| formula | system | theory | new C–Al bond length in the product [Å] |
|---|---|---|---|
| α-AlF3(01-12) at the pentacoordinated surface site | ligand transfer F* + Ga(CH3)3 → CH3* + GaF(CH3)2, which hands CH3 to a top Al atom (originally bonded to 5 F), surface unit cell of 1.92 nm² | r2SCAN+rVV10 | 1.94 |